DFT results

| Formula | Theory | Computed widest gap near the Fermi level [eV] | Computed gap between filled and empty levels [eV] | observed |
|---|---|---|---|---|
| chalcopyrite ZnSiP₂ | DFT-HSE06 | 2.005 | 2.005 | band gap 2.05 eV (chalcopyrite, single crystal, 298 K, approximate value) |